Simulation summary

compound & symmetry & case & theory & remark & result & experiment \\
\hline
KO3Br & R3m & at 3 GPa & rSCAN & - & calculated band gap 3.7 eV & - \\
PdPt3 & Pm-3m & - & r2SCAN meta-GGA & doubtful & energy of mixing from Pd and Pt in the Fm-3m structure -33.13 meV/atom & - \\
rock-salt NaF & Fm-3m & - & PET-OMAD-S (machine-learned potential) & - & longitudinal speed of sound in a polycrystal 5.621 km/s; transverse speed of sound in a polycrystal 3.356 km/s; elastic Debye temperature 475.9 K & longitudinal speed of sound 5.67 km/s (298 K), transverse speed of sound 3.323 km/s (NaCl structure, polycrystal, derived from elastic constants and density, VRH average), Debye temperature 492 K (NaCl structure, from elastic constants, near 0 K) \\
ceria (cerium dioxide) & #225 & - & DFT (PBEsol) & doubtful & electron effective mass 3.15 m_e & - \\
NaInO2 & P63/mmc & - & SCAN & doubtful & hole mass (harmonic mean over directions) 2.003 m_e & - \\
AuAg2Sn & P-3m1 & - & PET-MAD-S 1.6 (machine-learned potential) & - & shear modulus (Hill average) 18.77 GPa; Young's modulus (Hill average) 52.52 GPa; elastic constant C11 105.2 GPa; elastic constant C12 73.28 GPa; elastic constant C13 73.30 GPa; elastic constant C33 135.9 GPa & - \\
Fe4 Nb3 Sb4 V1 & #215 & - & PET-OMAD-S (machine-learned potential) & - & transverse speed of sound in a polycrystal 2.755 km/s; elastic Debye temperature 360.0 K & - \\
Mo3Ir & Pm-3n & on the lattice of Nb3Ir & DFT (PBEsol) & - & mean distance to the nearest neighbour 2.631 Å; mean distance from the Mo site to its 14 nearest neighbours 2.970 Å & - \\